DFT results

interstitial O in amorphous Ga2O3, at a site where it rests at charge 0 as a peroxide ion, with O bonded to Ga at 1.88 Å, Ga at 2.15 Å, and O bonded to Ga at 1.98 Å, Ga at 2.08 Å by HSE06 (remark: a learned potential made the glass; not checked against measurements, and a related check on crystals missed; a single hole may be bound too weakly; one site in one model) → (0/−1) level's depth below the conduction band minimum 1.45 eV, (−1/−2) level's depth below the conduction band minimum 2.07 eV, (0/−1) level relative to the valence band maximum 1.99 eV, (−1/−2) level relative to the valence band maximum 1.36 eV
Cl on O's site in amorphous Ga-Zn oxide (Ga:Zn = 1:5), at an O site originally bonded to Zn at 1.96 Å, Zn at 2.00 Å, Zn at 2.02 Å, Zn at 2.03 Å by HISS (remark: a learned potential made the glass; not checked against measurements; one site in one model; the ion has left its site, so it's more like an interstitial near a neutral vacancy) → (+1/−1) level's depth below the conduction band minimum -0.79 eV
substitutional N at the O site in a-InGaZnO with In:Ga:Zn = 4:1:1, O site originally coordinated by four In atoms at 2.14, 2.18, 2.24 and 2.40 Å by HSE06 (remark: a learned potential made the glass; not checked against measurements, and a related check on crystals missed; a single hole may be bound too weakly; one site in one model) → (+1/0) level's depth below the conduction band minimum 0.60 eV, (0/−1) level's depth below the conduction band minimum 0.59 eV, (+1/0) level relative to the valence band maximum 1.51 eV, (0/−1) level relative to the valence band maximum 1.52 eV
substitutional F at the O site in a-InGaZnO with In:Ga:Zn = 1:4:1, O site originally coordinated by Ga (1.91 Å), Zn (1.92 Å) and In (2.44 Å) by DD-PBE0 (remark: a learned potential made the glass; not checked against measurements; one site in one model) → (+1/−1) level's depth below the conduction band minimum 0.04 eV
V_O in a-In-Zn-O (In:Zn = 5:1), sample #6, 174 atoms by HISS (remark: a learned potential made the glass; not checked against measurements) → E_CBM − ε(+2/0), each charge state in its own ground-state site -0.55 eV
H interstitial in amorphous Ga-Zn-O (Ga:Zn = 5:1), sample #6, 174 atoms by HISS (remark: a learned potential made the glass; not checked against measurements) → position of the (+1/-1) defect level below the bottom of the conduction band (energetically most favourable site for each charge, hydride centres only at -1) -0.24 eV, E_CBM − ε(+1/-1), each charge state in its own ground-state site -0.01 eV
oxygen vacancy in amorphous In₂O₃, sample #2, 180 atoms by HISS (remark: a learned potential made the glass; not checked against measurements) → E_CBM − ε(+2/0), each charge state in its own ground-state site -0.29 eV
interstitial O in amorphous In-Zn oxide (In:Zn = 2:1), at a site where it rests at charge 0 as a peroxide ion, with O bonded to In at 2.17 Å, In at 2.18 Å, and O bonded to In at 2.14 Å, In at 2.26 Å by DD-PBE0 (remark: a learned potential made the glass; not checked against measurements, and a related check on crystals missed; one site in one model) → (0/−2) level's depth below the conduction band minimum 0.88 eV, (0/−2) level relative to the valence band maximum 1.75 eV
a-In-Ga-Zn-O (In:Ga:Zn = 1:3:6) containing an O_i defect, at a site where it rests at charge 0 as a peroxide ion, with O bonded to Ga at 1.92 Å, Zn at 2.02 Å, and O bonded to Zn at 2.05 Å, Zn at 2.06 Å, In at 2.65 Å by HISS (remark: a learned potential made the glass; not checked against measurements, and a related check on crystals missed; one site in one model) → (0/−2) level's depth below the conduction band minimum 1.63 eV, (0/−2) level relative to the valence band maximum 1.79 eV
fluorine-on-oxygen substitutional defect in InGaZnO₄ (amorphous, low density, 5.24 g/cm³), on a threefold-coordinated O site with Ga (1.81, 1.86 Å) and Zn (2.00 Å) neighbors in the pristine host by HSE06 (relaxed in HSE06) (remark: a learned potential made the glass; not checked against measurements; one site in one model) → (+1/−1) level's depth below the conduction band minimum -0.53 eV
substitutional N on the O site in amorphous In-Ga-O (In:Ga = 1:5), at an O site with original Ga–O bond lengths of 1.84, 1.84 and 1.92 Å by HSE06 (remark: a learned potential made the glass; not checked against measurements, and a related check on crystals missed; a single hole may be bound too weakly; one site in one model) → (0/−1) level's depth below the conduction band minimum 1.19 eV, (0/−1) level relative to the valence band maximum 2.03 eV
V_O in a-In-Zn-O (In:Zn = 1:1), O site with 3 In + 1 Zn neighbours, averaged over 3 sites by HSE06 (remark: a learned potential made the glass; not checked against measurements; the RPA puts such levels lower in energy; leaves out sites that trap nothing; some of its traps are shallow in r2SCAN, and may ionise in a larger cell) → depth of the +2/0 charge-transition level below the conduction-band minimum, same site for both charge states -0.16 eV
a-In-Ga-Zn-O (In:Ga:Zn = 5:1:6) containing an O_i defect, at a site where it rests at charge 0 as a peroxide ion, with O bonded to Zn at 2.05 Å, Zn at 2.16 Å, In at 2.22 Å, and O bonded to Zn at 1.94 Å, Zn at 2.24 Å, In at 2.32 Å, Zn at 2.46 Å by HISS (remark: a learned potential made the glass; not checked against measurements, and a related check on crystals missed; one site in one model) → (0/−2) level's depth below the conduction band minimum 1.10 eV, (0/−2) level relative to the valence band maximum 1.92 eV
Cu-for-B substitution in a suspended h-BN monolayer by HSE06 (remark: the conduction band edge is a weakly bound state; such values missed their lab check) → (0/−1) level's depth below the conduction band minimum 2.82 eV
substitutional N at the O site in a-InGaZnO with In:Ga:Zn = 1:1:2, fourfold O site in the pristine host, with Ga at 1.83 Å and Zn at 1.95, 1.97 and 2.05 Å by HSE06 (relaxed in HSE06) (remark: a learned potential made the glass; not checked against measurements, and a related check on crystals missed; one site in one model) → (+1/0) level's depth below the conduction band minimum 1.57 eV, (0/−1) level's depth below the conduction band minimum 1.29 eV, (+1/−1) level relative to the valence band maximum 1.21 eV, (+1/0) level relative to the valence band maximum 1.07 eV, (0/−1) level relative to the valence band maximum 1.35 eV
interstitial molecular O₂ in amorphous In-Ga-Zn-O with In:Ga:Zn of 2:1:1, adjacent to a void, where the charge 0 state is a triplet O₂ molecule with one O bound to Zn (2.49 Å) and one bound to no metal by HSE06 (relaxed in HSE06) (remark: a learned potential made the glass; not checked against measurements, and a related check on crystals missed; one site in one model) → (0/−2) level's depth below the conduction band minimum 0.46 eV, (0/−1) level's depth below the conduction band minimum 0.66 eV, (−1/−2) level's depth below the conduction band minimum 0.27 eV